Simulation summary

With LDA, we obtain for the point defect Se_S (next to 4 Ni) in CoNi5S8 in F-43m (with 6.25% selenium) a density of states within about 0.4 eV of the Fermi energy of 0.615 states/eV per atom.